Simulation summary

Within hybrid DFT (HSE06), barium ruthenium cadmium nitride (Ba2RuCdN) (space group P4/mmm, No. 123) (same cell size and shape as Ba2RuZnN) is found to have a density of states within about 0.2 eV of the Fermi level of 0.463 states/eV per atom, a shear modulus (Hill average) of 31.56 GPa, a Young's modulus (Hill average) of 81.61 GPa, an elastic constant C11 of 108.0 GPa, an elastic constant C12 of 13.88 GPa and an elastic constant C13 of 32.34 GPa.

Within SOGGA, InFeIr2 intermetallic (space group Fm-3m, No. 225) is found to have a density of states within about 0.2 eV of the Fermi level of 0.933 states/eV per atom, a mean Fermi velocity of 1.899 10⁵ m/s, a spin polarisation near the Fermi level of -80.34 % and a largest spin moment on one atom of 3.163 μB.